{"formula": "Cs2CoRhS4", "sg": "Imm2", "xc": "r2SCAN", "remark": "doubtful: the cell and its end members may not have kept one structure", "mixing energy relative to CsCoS2 and CsRhS2 in the Immm structure [meV/atom]": 16.51}